Simulation summary

| formula | symmetry | system | method | result |
|---|---|---|---|---|
| Mg2GaSbN4 | Pmn21 | (010) surface | DFT-r2SCAN | surface energy 1.3 J/m2 |
| rhombohedral GaCo₄Mn₂ | R3̄m, No. 166 | - | DFT-r2SCAN | energy of formation -0.2 eV/atom |
| rhombohedral GdHBr | R3̄m, No. 166 | - | r²SCAN+rVV10 | energy of formation -1.4 eV/atom |
| CaBi2SiO6 | C2/c | - | DFT-r2SCAN | density 6.43 g/cm³; energy above competing phases 34 meV/atom; cohesive energy 5.09 eV/atom |